Simulation summary

Compound, Case, Theory, Remark, "Number of contacts from film Hf to electrode Ti, normalized by interface area [per nm²]", Length of the shortest contact between hafnium in the film and titanium in the electrode [Å], Average Hf(film)–Ti(electrode) contact distance [Å]
zero-bias junction of FE Hf0.5Zr0.5O2(001) (Pca2_1) with Ti-terminated TiN(111) on both sides, "8 cation planes thick, ordered alloy, rock-salt TiN strained to fit the film, single domain, polarization counted from cubic fluorite, with Ge in place of all the outermost cations at its top interface, polarized toward the top interface, at the interface that the polarization points away from", r²SCAN+rVV10, not checked against measurements; an interface reacted, 12.6, 2.96, 3.41